Computed values

1. amorphous In-Ga-Zn-O (In:Ga:Zn = 1:3:6), O atom (of a hydroxyl; neighbours Ga at 2.01 Å (which has 4 O), Zn at 2.07 Å (4 O), In at 2.27 Å (5 O); H at 1.013 Å; 1.01 Å from the defect) at interstitial H (charge +1; as a hydroxyl; nearest metals Ga at 2.4 Å, In at 2.6 Å, In at 2.6 Å, Zn at 2.7 Å and Zn at 2.9 Å), 1 eV broadening applied, energy calibrant: measured ZnO peak: LAK with a full core hole on r²SCAN geometries (remark: such values missed their lab check; a learned potential made the glass) onset of the O K-edge absorption (where the cross-section reaches 0.25 Mb) 533.55 eV, centroid of the O K-edge absorption (over 528 to 548 eV) 539.69 eV, peak energy of the O K-edge absorption (1st of 2 peaks) 535.3 eV, peak energy of the O K-edge absorption (2nd of 2 peaks) 538.9 eV
2. P21/c monoclinic phase of ZrO$_2$ with Ca dopants at 3.12% of cation sites and charge-neutralizing O vacancies at 1.56% of sites, in-plane cell vectors of the polar phase's (001) plane scaled by -1% biaxial strain, own orientation of lowest energy, one special quasi-random Zr$_{31}$CaO$_{63}$ cell: r²SCAN+rVV10 mean Bader charge of Ca 1.57 e, mean Bader charge of Zr 2.67 e, mean Bader charge of O -1.34 e
3. NiSi (Pnma), interstitial Si: PBEsol + transition-state theory with r²SCAN vibrations (remark: the same calculation in r2SCAN missed its lab check on diffusion in compounds; its lowest form is Si on Ni's site plus Ni interstitial) log10 of the defect's own diffusion coefficient in cm²/s at 300 °C (along b) -11.7
4. a Zn vacancy with added H near the interface of amorphous HfO2 on amorphous InGaZn4O7, 2.2 Å into the amorphous InGaZn4O7 from interface 1: r2SCAN meta-GGA (remark: one site in one model; the glass itself may hold the carrier; the passivant doesn't stay bonded at the defect; the defect moves or rebonds away from this site; includes a wider rearrangement of the stack; its depth differs with its charge; the same calculation in HSE06 missed its lab check) transition level above valence band of amorphous InGaZn4O7 (+2/-1) 0.40 eV
5. 3C-silicon carbide (F-43m, no. 216), carbon-hydrogen pair (C$_{\mathrm{Si}}$–H$_{\mathrm{i}}$), lowest formation energy configuration for each q: HSE06 hybrid DFT (remark: not checked against measurements) transition level above valence band (+1/0) 1.47 eV, pressure coefficient of the transition level's height above the valence band (+1/0) 3 meV/GPa, pressure coefficient of the transition level's depth below the conduction band (+1/0) -6 meV/GPa
6. CF$_2$ on AlN(0001) where each top Al atom carries either NH$_2$ (three in four) or NH$_3$ (one in four), molecular adsorbate, areal density 1.00 nm⁻²: ωB97M-V//r²SCAN+rVV10 (remark: not checked against measurements; the slab has an unscreened polarization field; at best metastable, as a reacted form is lower in r2SCAN+rVV10) adsorption energy (negative if bound) -0.14 eV
7. interstitial H in amorphous In-Zn-O with an In/Zn atomic ratio of 1/3: DD-PBE0 (remark: a learned potential made the glass; not checked against measurements; some of its traps are shallow in r2SCAN, and may ionise in a larger cell) standard deviation over samples of the transition level (+1/-1, between each charge's most stable site) 0.22 eV
8. gaseous WF(NH2), name: amidofluorotungsten: r²SCAN-D4//ωB97X-D3(BJ) (remark: not checked against measurements; a ground state's spin is unsure) vertical ionization energy 7.18 eV, adiabatic ionization energy 7.03 eV, vertical electron affinity 0.34 eV, adiabatic electron affinity 0.88 eV
9. amorphous HfO$_2$ surface bearing 6.7 OH groups per nm², reaction O-[C3H9Si]* + HfCl4 → O-HfCl3* + [C3H9Si]Cl at a full inhibitor layer of (dimethylamino)trimethylsilane (bound by SiMe3(NMe2) + H* → SiC3H9* + C2H7N; 2.5 per nm²), A = 1.19 nm² per cell: ωB97M-V//r²SCAN+rVV10 (remark: not checked against measurements; one patch of a glass that a learned potential made) transition-state energy (relative to the separated reactants) -0.45 eV, activation barrier (from the adsorbed state) 1.12 eV, reaction energy (from the separated reactants to the adsorbed products) -1.58 eV, reaction energy (from the separated reactants to the separated products) -1.10 eV
10. Si(001)-(2×1):H surface with SB steps of the rebonded type, bare only at the reaction site, reaction Ge2H6(g) → GeH3* + GeH3* (dissociative adsorption; GeH3 goes to the Ge atom and GeH3 to the Si atom) at two neighbouring rebonded atoms at a step's foot (bare Si and bare Ge), A = 4.73 nm² per surface cell: RPBE//r²SCAN+rVV10 (remark: not checked against measurements; other bonds change too; the product isn't quite the equation's) reaction energy (from the separated reactants to the product) -0.53 eV
11. amorphous In-Ga-Zn-O (In:Ga:Zn = 3:1:1), O atom (of those within 4 Å) whose 1s level changes most at an O vacancy holding one H (charge -1; with two electrons trapped on metals): r²SCAN ΔSCF (remark: not checked against measurements; a learned potential made the glass; most sites may ionize in a larger cell; some sites include a lasting rearrangement of the glass; most sites are probably less stable than at charge +1) scatter (1σ) of the core-level O 1s binding-energy shift (over 9 sites) 0.50 eV
12. amorphous SiO2 with 4.1 OH per nm², C atom (in a molecule with no bond to the surface; bonded to 2 H, O and C; one of 4 alike) of intact adsorbed Si(OEt)4, coverage 0.69 per nm²: PBEsol ΔSCF on r²SCAN+rVV10 geometries (remark: not checked against measurements; one small patch, and a learned potential made the glass; the surface is metastable, as it has a lower form) core-level C 1s binding-energy shift (relative to C bonded to 2 H, O and C in gaseous Si(OEt)4) 0.17 eV
13. gaseous SiMe2F⁻, singlet, anion of: fluorodimethylsilicon: ωB97X-D3(BJ) Hirshfeld charge on the Si atom -0.14 e, Hirshfeld charge on each methyl ligand -0.28 e, Hirshfeld charge on the F atom -0.30 e
14. adsorbate-free Cu(111) against model SiOCH (methylated a-SiO$_2$, 2.8 Si-bound CH$_3$ and 1.4 OH per square nanometre), initial uptake of bis(ethylcyclopentadienyl)ruthenium after the inhibitor hexamethyldisilazane (100 Pa; a full layer wherever it stays), P$_{prec}$ = 10 Pa: transition-state theory on rev-vdW-DF2//r²SCAN+rVV10 (no better than guessing on published processes) (remark: this method missed its lab check on sticking probabilities; first steps on ideal surfaces, not a film's selectivity; one patch of a glass that a learned potential made; the limits are for a further step that takes 1 s or no time; the slab may have a lower form; this approach missed its lab check on selectivity; uptake on Cu(111) may be too high) lower limit of log10 of the uptake rate on Cu(111) over that on SiOCH (150 °C) 23.0, lower limit of log10 of the uptake rate on Cu(111) over that on SiOCH (250 °C) 17.7, lower limit of log10 of the uptake rate on Cu(111) over that on SiOCH (350 °C) 14.2, upper limit of log10 of the uptake rate on Cu(111) over that on SiOCH (150 °C) 25.2, upper limit of log10 of the uptake rate on Cu(111) over that on SiOCH (250 °C) 19.4, upper limit of log10 of the uptake rate on Cu(111) over that on SiOCH (350 °C) 15.6
15. aqueous [In(NH3)2(H2O)4]³⁺, octahedral, singlet: ωB97M-V/SMD//B3LYP-D4 with 12 explicit outer waters total intrinsic atomic orbital charge on the outer waters 0.64 e
16. gaseous Si(NHtBu), name: (tert-butylamido)silicon: ωB97M-V//ωB97X-D3(BJ) change in the cation's energy on relaxing from the neutral's geometry -0.16 eV
17. Σ3 (112)[1-10] symmetric tilt CSL boundary in CsCl-type RuAl with Ru substituted by Mn, one impurity atom per 0.87 nm²: RPBE (remark: not checked against measurements) Rice-Wang change in the work of separation per solute atom (negative if embrittling) (solute at its most stable site on either fracture surface) -0.70 eV
18. diamond cubic silicon (Fd-3m, no. 227), substitutional iridium dopant (Ir$_{\mathrm{Si}}$), lowest formation energy configuration for each q: HSE06 hybrid DFT (remark: the spin is unsure) transition level above the valence band top at a hydrostatic volume change of -1.5% (0/-1) 0.916 eV, transition level above the valence band top at a hydrostatic volume change of +1.5% (0/-1) 0.939 eV, transition level above the valence band top at -2% biaxial strain in the (001) plane in the most favourable orientation (0/-1) 0.732 eV, transition level above the valence band top at +2% biaxial strain in the (001) plane in the most favourable orientation (0/-1) 0.704 eV, transition level above the valence band top at -1% strain under uniaxial stress along [110] in the most favourable orientation (0/-1) 0.830 eV
19. Si2N2O (Cmc21), Fe on Si's site, charge -2, spin 2, about C1 symmetry, nucleus: Si with 1 O at 1.56 Å and 3 N at 1.74 to 1.75 Å, 3.13 Å from the atom with the most spin: DD-PBE0 on HSE06 geometries net spin on the atom (in its Voronoi cell) 0.010 electrons
20. the reaction [ScI3]2(g) → 2 ScI3(s): RPBE//rev-vdW-DF2 (remark: this method missed its lab check, putting depositions too far uphill) electronic reaction energy -0.22 eV, reaction free energy with each gas at 1 bar (200 °C) 0.92 eV, reaction free energy with each gas at 1 bar (300 °C) 1.15 eV, reaction free energy with each gas at 1 bar (400 °C) 1.37 eV
21. InGaZnO$_4$ (amorphous, quench rate = 3 K/ps), Ga atom (bonded to 5 O; 2.23 Å from the defect) at an O vacancy holding one H (charge -1; as H on metal; the missing O was bonded to 1 In, 1 Ga and 2 Zn; nearest metals Zn at 1.6 Å, Zn at 1.9 Å, Ga at 2.2 Å, In at 2.6 Å and Ga at 3.0 Å): HSE06 on r²SCAN geometries (remark: such values missed their lab check; a learned potential made the glass; metals trap two of the electrons, and in HSE06 such forms are almost never as stable as charge +1) quadrupole coupling C_Q of ⁷¹Ga 21.8 MHz
22. Cr substituting for Mo in free-standing monolayer 2H-MoSe$_2$: r²SCAN+rVV10 + spin-orbit coupling (remark: such values missed their lab check) transition level above valence band (0/-1) 1.29 eV, transition level below conduction band (0/-1) 0.17 eV, transition level relative to the vacuum level (0/-1) -4.19 eV, transition level above valence band (-1/-2) 2.16 eV, transition level below conduction band (-1/-2) -0.70 eV, transition level relative to the vacuum level (-1/-2) -3.32 eV
23. Mo((CH3)3CN)(N(CH3)2) adsorbed on Si-terminated hexagonal MoSi2(10-11): rev-vdW-DF2 net Bader charge on the adsorbate -1.37 e, work function change on adsorption (one adsorbate per 1.07 nm²) -1.75 eV, highest harmonic wavenumber of the adsorbate 3016 cm-1
24. aqueous-phase Si-O bond-breaking reaction between the HF$_2$⁻ anion and SiH$_3$-OH, 3 added explicit waters, c(etchant) = 1 mol/L, along the associative path: LC-ωPBE-D3(BJ)/SMD//B3LYP-D4 (remark: this method missed its lab check; no saddle was found, so a constrained structure stands in for it) Gibbs energy of the third transition state relative to the separated reactants (Si-O breaks, 25 °C) 31.7 kJ/mol